Calculated properties

RPBE//r2SCAN+rVV10 predicts that the etch step (*O)SiF3 + HF(g) + iPrOH(g) → *OH + CH3(CH(CH3)(OH))(g) + SiF4(g) (HF breaking the last Si-O back bond, with iPrOH as the proton's relay; once the site has reacted with 2 HF) on SiO<sub>2</sub> (amorphous, OH surface density 4.1/nm²) (scission of the 1.60 Å bond at the Si with starting bonds Si-F 1.56, 1.57, 1.57 Å and Si-O 1.60 Å, in-plane cell area 1.45 nm²) (remark: r2SCAN+rVV10 missed its lab check on barriers; one patch of a glass that a learned potential made; one site of one small amorphous model; the saddle covers only part of the step; the surface is metastable, as it has a lower form) has an activation barrier (from the adsorbed state) of 0.55 eV, a transition-state energy (relative to the separated reactants) of 0.15 eV and an overall barrier (largest rise from any state to a later one, desorption included) of 0.55 eV.

PBEsol on HSE06 geometries gives N on the O site paired with Sc on the Hf site in polar orthorhombic hafnium(IV) oxide [Pca2<sub>1</sub>, no. 29] (charge +3, spin 1/2, on the O site with 3 Hf at a mean 2.10 Å, about C1 symmetry, nucleus: N with 2 O at 1.34 to 1.35 Å, 1 Sc at 2.29 Å and 1 Hf at 2.30 Å, part of the defect and with the most spin) (remark: the electron may be partly the host's own) an isotropic ¹⁴N hyperfine coupling a of 17.1 MHz, an axial ¹⁴N hyperfine coupling b (A∥ = a + 2b) of 29.6 MHz, a quadrupole coupling eQVzz/h of ¹⁴N of 4.52 MHz and a net spin on the atom (in its Voronoi cell) of 0.496 electrons.